Calculated properties

Within r²SCAN, Rh$_{2}$Zn$_{2}$Si (space group P4/mbm, No. 127) is found to have a ρ × λ (worst axis) of 20.2 ×10⁻¹⁶ Ω m².
Sc$_{3}$Cu$_{2}$ (space group P4/mmm, No. 123) was studied in r²SCAN, where its ρ × λ (worst axis) equals 81.1 ×10⁻¹⁶ Ω m².
Within r²SCAN, ZrPd$_{2}$Al$_{5}$ (space group I4/mmm, No. 139) is found to have a ρ × λ (worst axis) of 46.2 ×10⁻¹⁶ Ω m².
Within r²SCAN, TiFePt$_{6}$ (space group P4/mmm, No. 123) is found to have a ρ × λ (worst axis) of 21.7 ×10⁻¹⁶ Ω m².
Within r²SCAN, Nb$_{2}$Ru$_{5}$GeB$_{2}$ (space group P4/mbm, No. 127) is found to have a ρ × λ (worst axis) of 71.8 ×10⁻¹⁶ Ω m².
NiAsSe (space group P2$_{1}$/c, No. 14) was studied in r²SCAN, where its ρ × λ (worst axis) equals 21.5 ×10⁻¹⁶ Ω m² and its transport spin polarization P$_{t}$ equals 2 %.
Within r²SCAN, IrPdAl$_{2}$ (space group P4/mmm, No. 123) is found to have a ρ × λ (worst axis) of 15.8 ×10⁻¹⁶ Ω m².
Zr$_{2}$Cu$_{2}$In (space group P4/mbm, No. 127) was studied in r²SCAN, where its ρ × λ (worst axis) equals 37.7 ×10⁻¹⁶ Ω m².
Ba$_{2}$Ag$_{4}$SnGe$_{3}$ (space group P$\bar{4}$m2, No. 115) was studied in r²SCAN, where its ρ × λ (worst axis) equals 25.0 ×10⁻¹⁶ Ω m².
Within r²SCAN, MnPt12Cu3 (space group P4/mmm) is found to have a ρ × λ (worst axis) of 9.24 ×10⁻¹⁶ Ω m² and a transport spin polarization P$_{t}$ of 9 %.
Within r²SCAN, Sc2FeRhGa4 (space group Amm2) is found to have a ρ × λ (worst axis) of 37.0 ×10⁻¹⁶ Ω m².
Mg$_{3}$In$_{3}$Sn$_{2}$ (space group Pmmm, No. 47) was studied in r²SCAN, where its ρ × λ (worst axis) equals 12.2 ×10⁻¹⁶ Ω m².